An O atom (neighbours Ga at 1.84 Å (which has 4 O), In at 2.12 Å (5 O), In at 2.12 Å (5 O)) in reduced-density amorphous InGaZnO4 (ρ = 4.75 g cm⁻³) (quenched, defect-free, sample ID 5, 1 eV broadening applied, energy calibrant: measured ZnO peak) was studied in r2SCAN with half a core hole (remark: such values missed their lab check; a learned potential made the glass), where its O K-edge absorption onset at a cross section of 0.25 Mb equals 531.93 eV, its centroid energy of the O K-edge absorption spectrum between 528 and 548 eV equals 538.58 eV and its photon energy at the only peak of the oxygen K-edge X-ray absorption spectrum equals 536.4 eV.